Simulation summary

rhombohedral HfS2 in R-3m, atomically thin sheet, number of layers: 2 by optB88-vdW -> CBM depth below vacuum 5.46 eV
monoclinic InSiS3 in C2/m, atomically thin sheet, number of layers: 2 by r2SCAN+rVV10 -> CBM depth below vacuum 4.34 eV